Computed values

clean Ru(0001), reaction Ru(cymene)(chd) → C16H21Ru* + H* (by C-H scission; Ru(cymene)(chd) = (1,3-cyclohexadiene)(p-cymene)ruthenium) at a full inhibitor layer of bis(dimethylamino)dimethylsilane (bound by SiMe2(NMe2)2 → SiC6H17N2* + ½ H2; 1.9 per nm²), 1.57 nm² cell, gas at 10 Pa by transition-state theory on optB88-vdW//r²SCAN+rVV10 (remark: not checked against measurements; an unconfirmed saddle; assumes that the H is carried off; the inhibitors move aside, over an unknown barrier; with estimated vibrations) => log10(net TOF / s⁻¹) at 150 °C, without competing reactions -15.8, log10(net TOF / s⁻¹) at 250 °C, without competing reactions -13.3, log10(net TOF / s⁻¹) at 350 °C, without competing reactions -11.6